Simulation summary

| crystal | space group | case | method | static dielectric constant |
|---|---|---|---|---|
| Ac<sub>2</sub>SeSBr<sub>2</sub> | P-4m2, no. 115 | (001) in-plane biaxial strain of +1% | r2SCAN+D3(BJ) | 12.2 |